Simulation summary

Pt$_{4}$Ag (R$\bar{3}$m) was studied in PET-MAD-S 1.6 (machine-learned potential), where its formation energy equals -0.02 eV per atom.

Fe$_{5}$Co$_{6}$Al (Immm) was studied in r²SCAN, where its density of states within about 0.4 eV of the Fermi level equals 0.273 states/eV per atom, its spin polarisation near the Fermi level equals 6.10 % and its largest spin moment on one atom equals 3.104 μB.

Within PBEsol, the (11$\bar{2}$0) surface of Ru$_{5}$Co$_{2}$ (R$\bar{3}$m) (4.0 Å thin film) is found to have a magnetic moment of 0.44 μB per atom.

Within r²SCAN, the (0001) surface of Pt$_{3}$Pd (P6$_{3}$/mmc) (9.3 Å thin film) is found to have a work function of 5.63 eV.

FrAgS (Cmcm) was studied in PET-MAD-S 1.6 (machine-learned potential), where its formation energy equals -0.75 eV per atom.

Within r²SCAN+D3(BJ), a two-dimensional (2D) nanosheet of ordered HfS$_{1.75}$Se$_{0.25}$ (Cm) (thickness 1 layer) is found to have a formation energy of -1.77 eV per atom.

The neutral titanium vacancy in ordered Zr$_{0.75}$Ti$_{0.25}$As (P3m1) (32-atom simulation cell, with respect to the elemental phases) was studied in MACE-MPA-0 (machine-learned potential), where its formation energy equals 1.99 eV.

Within HSE06, the (110) surface of Co$_{2}$PtNi$_{2}$Al$_{5}$ (P4/mmm) (4.0 Å thin film) (remark: doubtful: it includes the strain energy of another functional's geometry) is found to have a surface energy of 2.03 J/m².